Calculations on the (100) NiPtSi₂ surface in #31 (5.2-Å-thick slab) with DFT (PBEsol) yield an electronic density of states near the Fermi level (within about 0.2 eV) of 0.443 states/eV per atom.
With DFT (PBE), we obtain for the (010) surface of Hf2Zr3N5 in Immm (4.5 Å film) an electronic density of states near the Fermi level (within about 0.2 eV) of 0.477 states/eV per atom.
With DFT (PBE), we obtain for AlAsW in #107 an electronic density of states near the Fermi level (within about 0.2 eV) of 0.160 states/eV per atom and an average Fermi velocity of 4.179 10⁵ m/s.
With DFT-LDA, we obtain for the (100) beta-tin surface (11.9-Å-thick slab) (remark: doubtful: the k-mesh, or the interpolation on it, may be too coarse) an electronic density of states near the Fermi level (within about 0.2 eV) of 0.562 states/eV per atom.
Calculations on a (100) film of SnO2 (about 12 Å thick, with Se for the outermost O) with WC yield an electronic density of states near the Fermi level (within about 0.2 eV) of 0.097 states/eV per atom.
With DFT-LDA, we obtain for a (110) thin film of AlPt (around 13 angstroms thick, outermost aluminum swapped out for gallium) an electronic density of states near the Fermi level (within about 0.2 eV) of 0.382 states/eV per atom.
Calculations on a sheet of Ti2PbBiO6 in R3 (2 layers) with DFT-LDA yield an electronic density of states near the Fermi level (within about 0.2 eV) of 0.176 states/eV per atom.
With DFT (PBE), we obtain for a (111)-oriented surface of Mn (manganese) in #225 (18.2-Å-thick slab) (remark: doubtful) an electronic density of states near the Fermi level (within about 0.2 eV) of 1.385 states/eV per atom.